[LDA] rutile TiO2 with 2 Y for Ti and 1 O vacancy in 8 formula units, lowest arrangement found, (110) film at +2% biaxial strain, space group Imm2, the ideal rutile cell's axes a ≤ b (remark: the same calculation in r2SCAN+rVV10 missed its lab check; for one orientation of the dopants; r2SCAN+rVV10 missed a lab check of how strain shifts anatase's soft mode; undoped rutile TiO2 comes out much too soft): frequency of the soft mode polarized along a = 190 cm^-1, frequency of the soft mode polarized along b = 190 cm^-1, soft-mode frequency along the c axis = 125 cm^-1, fractional soft-mode contribution to ε_ion along a = 0.66, Δε_soft/ε_ion along b = 0.66, soft-mode fraction of the ionic dielectric constant along c = 0.26
[PBEsol] anatase TiO2 with 4 Mg for Ti and 8 Ta for Ti in 12 formula units, lowest arrangement found, stress-free, space group P-1, the ideal anatase cell's axes a ≤ b (remark: the same calculation in r2SCAN+rVV10 missed its lab check): frequency of the soft mode polarized along a = 74 cm^-1, frequency of the soft mode polarized along b = 125 cm^-1, soft-mode frequency along the c axis = 323 cm^-1, fractional soft-mode contribution to ε_ion along a = 0.16, Δε_soft/ε_ion along b = 0.29, soft-mode fraction of the ionic dielectric constant along c = 0.20